Computed values

| Crystal | Symmetry | Functional | Bulk elastic modulus [GPa] |
|---|---|---|---|
| CdGaON | Pca21 | r2SCAN | 148 |
| ScIrAs | P-62m | r2SCAN | 176 |
| C6H12O8·H2O | #15 | r2SCAN+rVV10 | 20 |
| ZrNi2Si2 | I4/mmm | r2SCAN | 184 |
| In2Se2S | I41md | r2SCAN+rVV10 | 20 |
| Sc7Al8WF48 | #148 | r2SCAN | 28 |
| MgCdGe2As4 | #82 | r2SCAN | 60 |
| Cu8Hg3WSi4Te8Se8 | C2 | r2SCAN+rVV10 | 63 |
| CaPb3Te4 | #166 | r2SCAN | 42 |
| La3ZnO | #74 | r2SCAN+rVV10 | 68 |
| Tb5ZnS4 | #87 | r2SCAN | 88 |
| RhPd2 | #164 | r2SCAN | 189 |